DFT results

| Formula | Symmetry | Case | Functional | Remark | Result |
|---|---|---|---|---|---|
| NiCuAl | Cm | +1.2% uniaxial strain along [001] | EAM (force field) | doubtful: it relaxed to a cell whose proportions differ from the given one's by over 8% | strain energy E<sub>s</sub> 0.248 meV per atom; uniaxial stress (tension positive) 0.469 GPa |
| rhombohedral GaAlN<sub>2</sub> | R3m | +3% isotropic strain within the (0001) plane | PET-MAD-S 1.6 (machine-learned potential) | - | strain energy E<sub>s</sub> 28.02 meV per atom; average in-plane stress (σ<sub>xx</sub> + σ<sub>yy</sub>)/2 (tensile > 0) 13.05 GPa |
| wurtzite ZnS | P63mc | +1% uniaxial strain along [0001] | PET-OMAD-S (machine-learned potential) | - | strain energy E<sub>s</sub> 0.744 meV per atom; uniaxial stress (tension positive) 1.250 GPa |
| cubic SiSn | Fm-3m | +0.75% isotropic strain within the (001) plane | MACE-MPA-0 (machine-learned potential) | - | strain energy E<sub>s</sub> 1.153 meV per atom; average in-plane stress (σ<sub>xx</sub> + σ<sub>yy</sub>)/2 (tensile > 0) 1.083 GPa |
| rhombohedral Hf<sub>2</sub>Ti<sub>3</sub>N<sub>5</sub> | R-3m | +2% isotropic strain within the (0001) plane | CHGNet 0.3.0 (machine-learned potential) | - | strain energy E<sub>s</sub> 6.094 meV per atom; average in-plane stress (σ<sub>xx</sub> + σ<sub>yy</sub>)/2 (tensile > 0) 4.629 GPa |
| trigonal Se | P3221 | +2% biaxial strain in the (11-20) plane, other dimensions held | PBE+D3(BJ) | - | strain energy E<sub>s</sub> 5.161 meV per atom; average in-plane stress (σ<sub>xx</sub> + σ<sub>yy</sub>)/2 (tensile > 0) 1.699 GPa |
| InGaS2 | P-3m1 | -1.5% biaxial strain in the (0001) plane | PBE+D3(BJ) | - | strain energy E<sub>s</sub> 3.970 meV per atom; average in-plane stress (σ<sub>xx</sub> + σ<sub>yy</sub>)/2 (tensile > 0) -1.727 GPa |
| rhombohedral Li<sub>3</sub>Fe<sub>3</sub>NbO<sub>8</sub> | R-3m | -1.5% strain applied along the [0001] axis | PET-OMat-S (machine-learned potential) | - | strain energy E<sub>s</sub> 0.893 meV per atom; uniaxial stress (tension positive) -1.819 GPa |